Calculated properties

aluminum antimonide AlSb (space group F-43m), (1 1 0) surface plane, 6.6-Å-thick slab
functional: PET-MAD-S 1.6+D3(BJ) (machine-learned potential)
surface energy: 0.78 J/m^2

Al (space group Fm-3m), neutral Al interstitial, 27-atom cell, from the pure elements
functional: r2SCAN
remark: doubtful: it includes the strain energy of another functional's geometry
formation energy: 3.97 eV

yttrium scandium aluminum nitride YScAlN3 (space group C2/c)
functional: PBE
bulk modulus B0: 180 GPa

CsReO4 (space group Fddd), Mo substituting for Re, 1 in 4
functional: MS2
total spin magnetic moment of the cell: 1 μ_B
maximum site-projected spin moment: 0.166 μ_B

ordered Na2Si0.5Ge0.5O3 (space group Cm)
functional: AM05
enthalpy of formation: -2.05 eV per atom

Pt2TeSSe2, sheet
functional: HSE06
remark: doubtful
ionization energy: 5.68 eV

YScGeSiO7 (space group P1)
functional: MACE-MPA-0+D3(BJ) (machine-learned potential)
bulk modulus B0: 134 GPa

hcp Li (space group P63/mmc), neutral Li vacancy, 48-atom cell
functional: PBE
average outward breathing displacement of the defect's nearest neighbours: -0.030 angstrom
maximum host-atom displacement Δr_max: 0.064 angstrom

niobium oxide NbO2 (space group P63/mmc), atomically thin sheet, 3 monolayers
functional: r2SCAN
E_vac − EF: 7.22 eV

iron nickel boride FeNiB2 (space group Pmn21), (0 1 0) surface plane, 15.6-Å-thick slab
functional: LDA
remark: doubtful
E_vac − EF: 4.67 eV

BiSbSTe2 (space group R3m)
functional: PBE+D3(BJ)
cell volume per atom: 29.4 Å³/atom

LiPt (space group P-6m2)
functional: LDA
enthalpy of formation: -0.61 eV per atom